DFT results

AcV3(BO3)4 [R3] | r2SCAN + spin-orbit coupling | m_orb(V) for M ∥ c: -0.028 Bohr magnetons | V orbital moment for magnetization along the a axis: -0.028 Bohr magnetons
Y6CoRh [Pmn21] | r2SCAN | closest Y–Co contact distance: 2.67 Å | closest Y–Rh contact distance: 2.72 Å
YPt₆Sb [#123] | r2SCAN | D(EF): 0.36 per eV per atom
AcIr₃Ge₂ [#191] | r2SCAN | hyperbolic spectral bandwidth Δ(ħω): 0.30 eV | mean imaginary part of the interband dielectric function from 800 to 2500 nm: 27
Y₄SnN₃ [#194] | r2SCAN | yttrium 4d occupation number per atom: 1.6 | barycentre of the filled part of the Y 4d band referenced to the Fermi energy: -3.21 eV | tin 5s occupation number per atom: 1.5 | barycentre of the filled part of the Sn 5s band referenced to the Fermi energy: -7.35 eV | tin 5p occupation number per atom: 2.8 | barycentre of the filled part of the Sn 5p band referenced to the Fermi energy: -2.39 eV
LaYRuCu [#216] | r2SCAN | interband contribution to ε2 at 0.5 eV: 20 | interband contribution to ε2 at 0.75 eV: 36 | interband contribution to ε2 at 1 eV: 56 | interband contribution to ε2 at 1.25 eV: 24 | interband contribution to ε2 at 1.5 eV: 17 | interband contribution to ε2 at 2 eV: 20
Ti₂Sn(PO₄)₃ [#167] | r2SCAN+U | closest P–O contact distance: 1.53 Å | closest Ti–O contact distance: 1.93 Å | closest Sn–O contact distance: 2.52 Å
Au₁₂In₅Si₂ [#12] | r2SCAN | mean Bader effective charge QB of Au: -0.48 e | mean Bader effective charge QB of In: 0.81 e | mean Bader effective charge QB of Si: 0.85 e